Mg2CdHgSe4 in Pm, +1% biaxial strain in the (100) plane by DFT-r2SCAN -> E_strained − E_unstrained 1.096 meV/atom, mean in-plane stress σ∥ (positive = tensile) 0.602 GPa
SnIn2AgAu2 in P-4m2, -2.25% biaxial strain parallel to (001) by DFT-r2SCAN (remark: doubtful) -> E_strained − E_unstrained 2.679 meV/atom
Lu2O2Te in P-3m1, +1% biaxial strain parallel to (10-10) by PET-OMat-S (machine-learned potential) -> E_strained − E_unstrained 2.449 meV/atom, mean in-plane stress σ∥ (positive = tensile) 2.093 GPa
PdYP in P63/mmc, +2% biaxial strain parallel to (0001) by OFR2 -> E_strained − E_unstrained 10.73 meV/atom, mean in-plane stress σ∥ (positive = tensile) 4.898 GPa
TiSi4TaC6 in P3m1, +2.4% biaxial strain parallel to (10-10) by PET-OMAD-S (machine-learned potential) -> E_strained − E_unstrained 17.36 meV/atom, mean in-plane stress σ∥ (positive = tensile) 9.849 GPa
CsKPbF6 in P3m1, -3% biaxial strain in the (0001) plane, other dimensions held by DFT-r2SCAN -> E_strained − E_unstrained 7.216 meV/atom, mean in-plane stress σ∥ (positive = tensile) -2.314 GPa
rock-salt TiN in Fm-3m, -2% biaxial strain in the (111) plane by GFN1-xTB (tight binding) -> E_strained − E_unstrained 8.667 meV/atom, mean in-plane stress σ∥ (positive = tensile) -8.262 GPa
CuInSe2 in P-4m2, +3% biaxial strain in the (001) plane, other dimensions held by DFT-r2SCAN -> E_strained − E_unstrained 16.50 meV/atom, mean in-plane stress σ∥ (positive = tensile) 3.488 GPa